| compound | symmetry | system | functional | remark | ΔE_sub [eV] |
|---|---|---|---|---|---|
| Ti3Al | P63/mmc | Nb substituting for Al, 1 in 6 | rev-vdW-DF2 | doubtful: it includes the strain energy of another functional's geometry | 1.9 |
| L21 TiCu2Al | - | substitutional Zn impurity at the Al site (ZnAl), site fraction 1/8 | optB88-vdW | doubtful: it includes the strain energy of another functional's geometry | 0.3 |
| Hf2Rh intermetallic | Fd-3m, No. 227 | substitutional Zr impurity at the Hf site (ZrHf) (6-fold site), site fraction 1/16 | optB88-vdW | doubtful: it includes the strain energy of another functional's geometry | 0.1 |
| Ag3SiTe4 | I-42m, No. 121 | substitutional As impurity at the Si site (AsSi), site fraction 1/5 | vdW-DF2 | doubtful: it includes the strain energy of another functional's geometry | 0.5 |
| iridium germanide (IrGe2) | Fm-3m, No. 225 | substitutional Sb impurity at the Ge site (SbGe), site fraction 1/16 | DFT (r2SCAN) | - | 0.2 |
| CaAg2 | Imma | Hf substituting for Ca, 1 in 8 | optB86b-vdW | doubtful: it includes the strain energy of another functional's geometry | 2.0 |
| Cu7Al6 intermetallic | R-3m, No. 166 | substitutional Ag impurity at the Cu site (AgCu) (12-fold site), site fraction 1/28 | SOGGA | doubtful: it includes the strain energy of another functional's geometry | 0.6 |
| Cu2Al3 | P-3m1 | Ta substituting for Al (6-fold site), 1 in 27 | hybrid DFT (HSE06) | doubtful: it includes the strain energy of another functional's geometry | 2.2 |
| zirconium iron antimonide (Zr5FeSb3) | P63/mcm, No. 193 | substitutional Bi impurity at the Sb site (BiSb), site fraction 1/12 | hybrid DFT (HSE06) | doubtful: it includes the strain energy of another functional's geometry | 1.1 |
| cesium platinum oxide (Cs4PtO4) | I4/m, No. 87 | substitutional N impurity at the O site (NO), site fraction 1/16 | DFT (PBEsol) | - | 3.4 |
| Pd20Te7 | R-3 | Al substituting for Pd (site 1 of 4), 1 in 20 | r²SCAN+SOC | doubtful: it includes the strain energy of another functional's geometry | -0.9 |
| zirconium silicide (ZrSi2) | C2/c, No. 15 | substitutional vanadium impurity at the Zr site, site fraction 1/10 | hybrid DFT (HSE06) | - | 2.0 |
| Cd4Zn2STe5 | Cm, No. 8 | substitutional P impurity at the Te site (PTe) (site 1 of 5), site fraction 1/15 | N12 | doubtful: it includes the strain energy of another functional's geometry | 1.4 |
| Ag2HgGeSTe3 | Cm, No. 8 | substitutional Br impurity at the S site (BrS), site fraction 1/4 | DFT (PBEsol) | - | 0.1 |
| Nb3Mo13 | Pm-3m | Re substituting for Mo (site 3 of 4), 1 in 26 | DFT (r2SCAN) | - | -0.1 |
| barium indium oxide (Ba4In2O) | P21/m, No. 11 | substitutional S impurity at the O site (SO), site fraction 1/4 | DFT (PBEsol) | - | 2.1 |